{"compound": "Nb₅Ge₃", "space_group": "I4/mcm, tetragonal", "method": "DFT-r2SCAN", "shear modulus [GPa]": 103, "Young's modulus [GPa]": 261}